First-principles data

1. gas-phase reaction CH3F → CHF + H2: ωB97M-V (remark: this method missed its lab check on main-group barriers) ΔH‡ at 298 K for one step 396.4 kJ/mol, activation entropy ΔS‡ at 298 K, 1 bar, one step 22 J/(mol K)
2. homogeneous gas reaction MoO2I2 + BH3 → MoH(O)(BH2O)I2 (addition route): ωB97M-V//ωB97X-D3(BJ) (remark: not checked against measurements) 298 K reaction enthalpy -113.3 kJ/mol, reaction Gibbs energy ΔrG at 100 °C and 1 bar -64.4 kJ/mol, reaction Gibbs energy ΔrG at 200 °C and 1 bar -50.6 kJ/mol, reaction Gibbs energy ΔrG at 300 °C and 1 bar -36.8 kJ/mol, reaction Gibbs energy ΔrG at 400 °C and 1 bar -23.1 kJ/mol
3. Be/O co-substituted B1-AlN (Be on 4.17% of cation sites, O on 4.17% of anion sites), fully relaxed, single Al46Be2N46O2 SQS: HSE06 on r2SCAN+rVV10 geometries (remark: not checked against measurements) valence band top measured from that of the wurtzite phase, using anion alignment 0.86 eV, ΔEc relative to wurtzite (anion-aligned) 1.40 eV
4. bond cleavage in Mo(NH)(CO)* yielding MoN(CO)* and H* on the Mo/N-terminated (001) facet of β-phase Mo2N: optB88-vdW//rev-vdW-DF2 (remark: this method puts whole depositions too far uphill) ΔrE for separately adsorbed species 0.25 eV